According to perturbation theory for the dielectric response (r2SCAN), Cs3 F4 H2 I1 in Amm2 has an electronic permittivity behind the polarons of 2.50.
At the perturbation theory for the dielectric response (r2SCAN) level, portlandite Ca(OH)2 shows an electronic permittivity behind the polarons of 2.59.
At the perturbation theory for the dielectric response (r2SCAN) level, 2H-MoS2 in P63/mmc shows an electronic permittivity behind the polarons of 11.64.